DFT results

methylated amorphous SiO2 with 2.8 Si-CH3/nm² and 1.4 OH/nm² (model of SiOCH), reaction O-H* + Ru(cymene)(chd) → O-Ru(cymene)(chd·H)* (Ru(cymene)(chd) = (1,3-cyclohexadiene)(p-cymene)ruthenium) at a full inhibitor layer of acetic acid (bound by AcOH + OH* → C2H3O2* + H2O; 0.7 per nm²), surface cell area 1.45 nm², p = 10 Pa by transition-state theory on ωB97M-V//r²SCAN+rVV10 (remark: not checked against measurements; from a constrained structure, not a true saddle; one patch of a glass that a learned potential made; the product can fall back, so it assumes a further step that takes 1 s; the slab may have a lower form; with estimated vibrations) → log10 of the net rate per site in s⁻¹, ignoring competing reactions (150 °C) -18.5, log10 of the net rate per site in s⁻¹, ignoring competing reactions (250 °C) -15.6, log10 of the net rate per site in s⁻¹, ignoring competing reactions (350 °C) -14.1
a-Al2O3 slab with 7.2 surface OH per nm², reaction O-H* + Mo(PhEt)2 → O-Mo(PhEt)(PhEt·H)* (Mo(PhEt)2 = bis(ethylbenzene)molybdenum) at a full inhibitor layer of aniline (bound by aniline + OH* → C6H6N* + H2O; 4.5 per nm²), surface cell area 1.11 nm², p = 10 Pa by transition-state theory on optB88-vdW//r²SCAN+rVV10 (remark: not checked against measurements; a structure isn't fully relaxed; a surface atom is drawn up, over an unknown barrier; crowded by its periodic images; from a constrained structure, not a true saddle; one patch of a glass that a learned potential made; the final products' energy is unknown; the slab has a lower form; with estimated vibrations) → log10 of the net rate per site in s⁻¹, ignoring competing reactions (150 °C) -103.7, log10 of the net rate per site in s⁻¹, ignoring competing reactions (250 °C) -84.3, log10 of the net rate per site in s⁻¹, ignoring competing reactions (350 °C) -71.2
pristine Ru(0001), reaction HfCp(NMe2)3 → Hf(C5H5)(NMe2)2* + NMe2* (HfCp(NMe2)3 = (cyclopentadienyl)tris(dimethylamido)hafnium) at a full inhibitor layer of 1,3-dimethylimidazol-2-ylidene (bound by IMe → C5H7N2* + ½ H2; 3.8 per nm²), less one molecule per cell,, surface cell area 1.57 nm², p = 10 Pa by transition-state theory on rev-vdW-DF2//r²SCAN+rVV10 (remark: not checked against measurements; a product has no bond to the surface, and might desorb; the product can fall back, so it assumes a further step that takes 1 s; with estimated vibrations) → log10 of the net rate per site in s⁻¹, ignoring competing reactions (150 °C) -31.2, log10 of the net rate per site in s⁻¹, ignoring competing reactions (250 °C) -29.1, log10 of the net rate per site in s⁻¹, ignoring competing reactions (350 °C) -27.7
amorphous Si3N4 with surface densities of 4.3 NH2 and 4.3 NH per nm², reaction N-H* + Si2H6 → N-SiH3* + SiH4, surface cell area 1.16 nm², p = 10 Pa by transition-state theory on optB88-vdW//r²SCAN+rVV10 (remark: r2SCAN+rVV10 missed its lab check on sticking probabilities; a lower path may exist; its edge-sharing tetrahedra may be unusually reactive; one patch of a glass that a learned potential made; the slab has a lower form; with estimated vibrations) → log10 of the net rate per site in s⁻¹, ignoring competing reactions (150 °C) -8.8, log10 of the net rate per site in s⁻¹, ignoring competing reactions (250 °C) -6.9, log10 of the net rate per site in s⁻¹, ignoring competing reactions (350 °C) -5.6, log10 of the net rate per site in s⁻¹, ignoring competing reactions (450 °C) -4.7
bare W(110), reaction [C5H4N]* + Mo(PhEt)2 → [C5H4N]Mo(PhEt)* + PhEt (Mo(PhEt)2 = bis(ethylbenzene)molybdenum) at a full inhibitor layer of pyridine (bound by pyridine → C5H4N* + ½ H2; 4.7 per nm²), 1.48 nm² cell, gas at 10 Pa by transition-state theory on rev-vdW-DF2//r²SCAN+rVV10 (remark: not checked against measurements; a structure isn't fully relaxed; from a constrained structure, not a true saddle; the final products' energy is unknown; with estimated vibrations) → log10 of the net rate per site in s⁻¹, ignoring competing reactions (150 °C) -53.1, log10 of the net rate per site in s⁻¹, ignoring competing reactions (250 °C) -43.5, log10 of the net rate per site in s⁻¹, ignoring competing reactions (350 °C) -37.0